{"compound": "clean monoclinic HfO2(-111) surface", "system": "surface Hf atom (bonded to 6 O and H; 1.4 Å below the adsorbate-free surface's top heavy atom) beside intact adsorbed SiH2(NHtBu)2, coverage 0.76 per nm²", "method": "PBEsol ΔSCF on r2SCAN+rVV10 geometries", "remark": "its lab check passed, but had no case like this; at best metastable, as a reacted form is lower; less sure for a transition metal in a compound", "XPS chemical shift of Hf 4f7/2 from the substrate component [eV]": 0.03}